First-principles data

At the B2GP-PLYP-D3(BJ)//ωB97X-D3(BJ) level, the gas-phase electron-impact dissociative ionization ClCN + e⁻ → Cl⁺ + CN + 2e⁻ (parent molecule: cyanogen chloride) (remark: this method's mean absolute error is over its lab check's limit) shows a thermochemical threshold energy at 0 K of 17.37 eV.

According to PBE0-D3(BJ)//ωB97X-D3(BJ), the gas-phase dissociative ionization e⁻ + SH(NMe2) → SH⁺ + NMe2 + 2 e⁻ (remark: not checked against measurements) has a thermochemical threshold energy at 0 K of 12.79 eV.

According to PBE0-D3(BJ)//ωB97X-D3(BJ), the gas-phase dissociative electron attachment e⁻ + ZnCl2(CO) → ZnCl(CO)⁻ + Cl (remark: not checked against measurements) has a thermochemical threshold energy at 0 K of 2.33 eV.

At the CCSD(T)//ωB97X-D3(BJ) level, the gas-phase dissociative electron attachment e⁻ + Hdmae → (CH3)2NCHCH2OH + H⁻ (parent molecule: 2-dimethylaminoethanol) (remark: not checked against measurements) shows a thermochemical threshold energy at 0 K of 3.20 eV.

According to r2SCAN-D4//ωB97X-D3(BJ), the dissociation of an isolated CoBr$_{2}$ molecule into CoBr and Br⁻ upon capture of a free electron (remark: not checked against measurements) has a thermochemical threshold energy at 0 K of 0.42 eV.

At the ωB97M-V//ωB97X-D3(BJ) level, the gas-phase electron-impact dissociative ionization ICN + e⁻ → I⁺ + CN + 2e⁻ (parent molecule: cyanogen iodide) shows a thermochemical threshold energy at 0 K of 13.80 eV.

At the ωB97M-V//ωB97X-D3(BJ) level, the gas-phase DEA reaction PtOCl + e⁻ → PtO⁻ + Cl (remark: not checked against measurements; a ground state's spin is unsure; spin-contaminated) shows a thermochemical threshold energy at 0 K of 1.23 eV.

At the PBE0-D3(BJ)//ωB97X-D3(BJ) level, the gas-phase ion-pair formation e⁻ + SiMe2(NHSiMe3) → SiMe2⁻ + NHSiMe3⁺ (rearranged) + e⁻ (remark: not checked against measurements) shows a thermochemical threshold energy at 0 K of 8.89 eV.